Q: What does HSE06 give for W3TiMgN6 (space group P-31m)?
A: The density is 10.49 g/cm³.

Task: estimate the HSE06 result for YTeI (space group Pmmn).
Answer: computed least direct gap 2.03 eV

Q: What does our DFT code (PBEsol) give for Si: silicon with 1 N and 2 Si added, structure 2b1bec?
A: The energy from the start is 0.35 eV.

Q: What does r2SCAN give for the neutral v_O defect in barium metatantalate (space group P-31m) (O-rich limit)?
A: The formation energy is 6.20 eV.

Q: What does r²SCAN+rVV10 give for the (10-10) surface of AlF3 (space group P6/mmm) (another cut) (remark: may be polar)?
A: The surface energy is 2.78 J/m2.

Q: What does HSE06 give for TlYS2 (space group P63/mmc)?
A: The computed band gap is 2.05 eV.

Q: What does PBE give for cesium platinide(10-10) (space group P63/mmc) (remark: perhaps lowered by a distortion)?
A: The surface energy is 0.12 J/m2.

Task: estimate the r2SCAN result for W2TbSi2C (space group P4/mmm) (remark: 4f levels left out).
Answer: computed band gap 0.00 eV

Task: estimate the r2SCAN result for YMn2Si2 (space group I4/mmm).
Answer: volume 15.8 Å³/atom

Task: estimate the r²SCAN+U result for K2Co2O3 (space group C2).
Answer: net magnetic moment 0.00 μB/atom

Q: What does r2SCAN give for ReLaSi (space group P4/nmm)?
A: The computed band gap is 0.00 eV.

Task: estimate the DFT code (r²SCAN) result for zinc-doped GaAs containing 5 mol% GaP, with a dopant concentration of 10^16 cm⁻³, after growth in 10^−2 bar of hydrogen at 700 °C and anion share 0.2 followed by annealing at 500 °C.
Answer: log10 of the holes per cm³ 16.02 and supersaturation -1.21 eV

Task: estimate the r2SCAN result for the H_i defect in Pt3La (space group Pm-3m).
Answer: binding energy of one added H atom 0.24 eV, volume that one added H atom takes up 4.4 Å³ and change of the cell's net moment with one H atom added 0.00 μB

Task: estimate the HSE06 result for lead metasilicate (space group Pnma).
Answer: computed band gap 4.55 eV

Task: estimate the r²SCAN+U ΔSCF, scaled to measurement result for K4CaC3N6 (space group Im-3m).
Answer: energy of Eu²⁺'s lowest 4f-5d absorption 2.83 eV and energy of Eu²⁺'s 5d-4f emission 2.56 eV

Task: estimate the r²SCAN+U result for barium ferrate (space group I41/amd).
Answer: formation energy -1.64 eV/atom

Q: What does VASP (PBE) give for the Cu/Pd(100) system at a growth temperature of 350 K and a deposition flux of 0.001 monolayers/s?
A: The terrace barrier is 0.666 eV, the descent barrier is 0.515 eV, the log10 of the islands per cm² is 12.29, the seed left bare at 1 ML is 0.906 % and the atoms swapped into the seed is 0.4 %.

Task: estimate the HSE06 result for BiLuO4 (space group P2/m).
Answer: computed least direct gap 1.80 eV

Task: estimate the r²SCAN+rVV10 result for Rh3AcB (space group Pm-3m) (remark: the magnetic order is undecided).
Answer: net magnetic moment 0.12 μB/atom

Task: estimate the r2SCAN result for BiPd2Gd5 (space group I4/mcm).
Answer: formation energy -0.71 eV/atom

Task: estimate the r2SCAN result for the (110) surface of LaNi4In (space group F-43m) (no spin).
Answer: work function 3.81 eV

Q: What does r2SCAN give for IrLuSi (space group Pnma)?
A: The net magnetic moment is 0.00 μB/atom.

Q: What does r2SCAN give for sulvanite-type copper vanadium selenide?
A: The electronic permittivity by r2SCAN is 8.02.

Task: estimate the vdW-DF3-opt2 result for defect chalcopyrite Al2HgTe4.
Answer: net magnetic moment 0.00 μB/atom